{"compound": "PbHg2CdF8", "space_group": "#119", "method": "r2SCAN", "effective mass of electrons [m_0]": 1.90}
{"compound": "Ca2CoWO6", "space_group": "#12", "method": "r2SCAN+U", "effective mass of electrons [m_0]": 2.10}
{"compound": "SrGeV2O8", "space_group": "#15", "method": "r2SCAN", "effective mass of electrons [m_0]": 3.70}
{"compound": "C7H7Cl2N", "space_group": "P21/c", "method": "r2SCAN+rVV10", "effective mass of electrons [m_0]": 3.80}
{"compound": "Rb3K2CuAs2", "space_group": "#166", "method": "r2SCAN+rVV10", "effective mass of electrons [m_0]": 0.24}
{"compound": "chromium sulfide chloride", "space_group": "#160", "method": "r2SCAN+rVV10", "effective mass of electrons [m_0]": 1.10}
{"compound": "RbLi2F3", "space_group": "#139", "method": "r2SCAN", "effective mass of electrons [m_0]": 0.58}
{"compound": "C12H18Br2N2O2", "space_group": "#2", "method": "r2SCAN+rVV10", "effective mass of electrons [m_0]": 24.00}
{"compound": "CuNpBr6", "space_group": "#5", "method": "r2SCAN+rVV10", "effective mass of electrons [m_0]": 9.20}
{"compound": "mercury selenide", "space_group": "#62", "experiment": "HgSe (sphalerite, F-43m): electron mass = 0.029 m_e", "method": "r2SCAN+rVV10", "effective mass of electrons [m_0]": 0.15}
{"compound": "LiGaZrCl6", "space_group": "#163", "method": "r2SCAN+rVV10", "effective mass of electrons [m_0]": 1.50}
{"compound": "SrIrIO6", "space_group": "#149", "method": "r2SCAN", "effective mass of electrons [m_0]": 1.30}